DFT results

| Compound | Space group | Functional | Remark | Result |
|---|---|---|---|---|
| Ni$_2$ZrSc | P4/mmm | HSE | - | C$_{13}$ 76.14 GPa; C$_{33}$ 181.2 GPa; C$_{44}$ 36.25 GPa; polycrystalline Poisson's ratio ν (Hill average) 0.326; v$_L$ (polycrystal) 5.262 km s⁻¹; transverse sound velocity v$_t$ of the polycrystalline aggregate 2.671 km s⁻¹ |
| Al$_2$CS | P$\bar{4}$m2 | GGA-PBEsol | - | C$_{13}$ 82.43 GPa; C$_{33}$ 188.6 GPa; C$_{44}$ 82.59 GPa; polycrystalline Poisson's ratio ν (Hill average) 0.262; v$_L$ (polycrystal) 8.780 km s⁻¹; transverse sound velocity v$_t$ of the polycrystalline aggregate 4.984 km s⁻¹ |
| PbZnSSe | P3m1 | GGA-PBEsol | - | C$_{13}$ 38.32 GPa; C$_{33}$ 81.99 GPa; C$_{44}$ 23.38 GPa; polycrystalline Poisson's ratio ν (Hill average) 0.315; v$_L$ (polycrystal) 3.607 km s⁻¹; transverse sound velocity v$_t$ of the polycrystalline aggregate 1.873 km s⁻¹ |
| NbNi2Al | P4/mmm | GGA-PBEsol | - | C$_{13}$ 160.2 GPa; C$_{33}$ 267.1 GPa; C$_{44}$ 133.3 GPa; intraband plasma frequency ω$_p$ (isotropic average) 6.140 eV; unscreened plasma energy in the basal plane 6.667 eV; direction-averaged ρλ 7.361 10⁻¹⁶ Ω m² |
| ZrHf$_2$S$_4$Se$_2$ | P3m1 | rVV10 | - | C$_{13}$ 11.22 GPa; C$_{33}$ 42.74 GPa; C$_{44}$ 10.17 GPa; polycrystalline Poisson's ratio ν (Hill average) 0.239 |
| AlPt$_2$W | P4/mmm | GGA-PBEsol | - | C$_{13}$ 204.9 GPa; C$_{33}$ 363.0 GPa; C$_{44}$ 90.53 GPa; polycrystalline Poisson's ratio ν (Hill average) 0.330; v$_L$ (polycrystal) 4.795 km s⁻¹; transverse sound velocity v$_t$ of the polycrystalline aggregate 2.416 km s⁻¹ |
| Cr2Pt3 | I4/mmm | GGA-PBEsol | - | C$_{13}$ 194.1 GPa; C$_{33}$ 438.2 GPa; C$_{44}$ 133.2 GPa; maximum site-projected spin moment 0.318 μB; polycrystalline Poisson's ratio ν (Hill average) 0.282; v$_L$ (polycrystal) 5.279 km s⁻¹ |
| NiAs-type SnIr | - | GGA-PBEsol | - | C$_{13}$ 140.5 GPa; C$_{33}$ 312.3 GPa; C$_{44}$ 108.7 GPa; polycrystalline Poisson's ratio ν (Hill average) 0.347; v$_L$ (polycrystal) 4.347 km s⁻¹; transverse sound velocity v$_t$ of the polycrystalline aggregate 2.105 km s⁻¹ |
| Bi$_2$CuRuO$_6$ | R3 | GGA-PBEsol | not the ground state | C$_{13}$ 41.80 GPa; C$_{33}$ 45.43 GPa; C$_{44}$ 32.67 GPa; maximum site-projected spin moment 0.646 μB; polycrystalline Poisson's ratio ν (Hill average) 0.339; v$_L$ (polycrystal) 3.524 km s⁻¹ |
| NiCuBi2 | P-3m1 | HSE | - | C$_{13}$ 58.73 GPa; C$_{33}$ 121.1 GPa; C$_{44}$ 37.57 GPa; polycrystalline Poisson's ratio ν (Hill average) 0.327; v$_L$ (polycrystal) 3.392 km s⁻¹; transverse sound velocity v$_t$ of the polycrystalline aggregate 1.721 km s⁻¹ |
| ordered MgS$_{0.2}$Te$_{0.8}$ | I$\bar{4}$ | HSE | - | C$_{13}$ 34.78 GPa; C$_{33}$ 52.16 GPa; C$_{44}$ 20.80 GPa; polycrystalline Poisson's ratio ν (Hill average) 0.338; v$_L$ (polycrystal) 4.131 km s⁻¹; transverse sound velocity v$_t$ of the polycrystalline aggregate 2.043 km s⁻¹ |
| LiGaSe$_2$ (lithium gallium selenide) | I$\bar{4}$2d | DFT-LDA | - | C$_{13}$ 38.15 GPa; C$_{33}$ 58.63 GPa; C$_{44}$ 27.18 GPa; polycrystalline Poisson's ratio ν (Hill average) 0.319; v$_L$ (polycrystal) 3.906 km s⁻¹; transverse sound velocity v$_t$ of the polycrystalline aggregate 2.015 km s⁻¹ |
| GaSbTeO$_6$ | P312 | DFT-LDA | doubtful: it relaxed to a cell whose proportions differ from the given one's by over 8% | C$_{13}$ 33.68 GPa; C$_{33}$ 39.19 GPa; C$_{44}$ 16.19 GPa; polycrystalline Poisson's ratio ν (Hill average) 0.312; v$_L$ (polycrystal) 4.325 km s⁻¹; transverse sound velocity v$_t$ of the polycrystalline aggregate 2.258 km s⁻¹ |
| Be3CdZn2S6 | P3m1 | GGA-PBEsol | - | C$_{13}$ 46.68 GPa; C$_{33}$ 188.1 GPa; C$_{44}$ 30.21 GPa; polycrystalline Poisson's ratio ν (Hill average) 0.297; v$_L$ (polycrystal) 5.959 km s⁻¹; transverse sound velocity v$_t$ of the polycrystalline aggregate 3.200 km s⁻¹ |
| Na2BaSrSb2 | P-4m2 | HISS | - | C$_{13}$ 14.46 GPa; C$_{33}$ 45.75 GPa; C$_{44}$ 9.57 GPa; polycrystalline Poisson's ratio ν (Hill average) 0.293; v$_L$ (polycrystal) 3.356 km s⁻¹; transverse sound velocity v$_t$ of the polycrystalline aggregate 1.817 km s⁻¹ |
| Au$_3$Mn$_2$Mg | P4/mmm | GGA-PBEsol | not the ground state | C$_{13}$ 109.2 GPa; C$_{33}$ 135.2 GPa; C$_{44}$ 70.99 GPa; maximum site-projected spin moment 3.922 μB; polycrystalline Poisson's ratio ν (Hill average) 0.362 |